Computed values

Compound; Space group; Method; Nearest-neighbour bond length d(Na–S) [Å]; Nearest-neighbour bond length d(Na–Se) [Å]; Nearest-neighbour bond length d(K–S) [Å]; Nearest-neighbour bond length d(K–Se) [Å]
K2Na2SeS; P4mm; r2SCAN+rVV10; 2.80; 2.88; 3.19; 3.24